Calculated properties

SnSi3C4 (Amm2), +0.8% uniaxial deformation along [100]
functional: GFN1-xTB (tight binding)
hole mass (harmonic mean over directions): 0.840 m_e
energy relative to the unstrained cell: 0.798 meV/atom
uniaxial stress, positive in tension: 2.736 GPa

HfO2 (Pnma), with the lattice vectors of TiO2
functional: GLLB-SC
calculated band gap: 8.47 eV
lab value: HfO2 (phase not stated): band gap 5.6 eV (approximate, gate dielectric)

Al2PAs (P3m1), +3.6% biaxial strain in the (0001) plane
functional: GW (G₀W₀@LDA)
calculated band gap: 1.74 eV

HgZnS2 (P63mc)
functional: HSE06@PBE
calculated smallest direct gap: 1.365 eV

NiFe (Pm-3m)
functional: DFT (LDA)
density of states within about 0.2 eV of the Fermi level: 1.716 states/eV per atom
spin polarisation near the Fermi level: -82.92 %
largest spin moment on one atom: 2.676 μB
lab value: Fe0.5Ni0.5 (alloy, Fm-3m): ordered moment 2.54 μB (single crystal, for Fe, 300 K, disordered, neutron scattering)

CaMnSSe (Cm)
functional: DFT-PBEsol
formation energy: -1.18 eV/atom

zinc-blende FeO (F-43m)
functional: DFT (LDA)
remark: not the ground state
density: 5.373 g/cm³
mean distance to the nearest neighbour: 1.932 Å
lattice constant a: 4.462 Å
mean distance from the O site to its 4 nearest neighbours: 1.932 Å
lab value: FeO (Fm-3m): density 5.8 g/cm³ (293 K)

ZrTi6N7 (C2/m), +1.6% biaxial strain in the (001) plane
functional: vdW-DF-cx
density of states within about 0.4 eV of the Fermi level: 0.433 states/eV per atom

GaAlN2 (P3m1), P3m1 configuration, 25% heteroatomic pairs
functional: PBEsol+D3
remark: doubtful: it includes the strain energy of another functional's geometry
formation energy: -1.03 eV/atom

TaCo2Al (P4/mmm)
functional: BLYP
remark: doubtful: it includes the strain energy of another functional's geometry
formation energy: -0.36 eV/atom

CdSn5O6 (Cm)
functional: PBE+D3(BJ)
mean electron effective mass: 0.45 m_e

Hf2ZrTiO8 (P2)
functional: DFT-PBE
remark: doubtful
hole mass (harmonic mean over directions): 2.987 m_e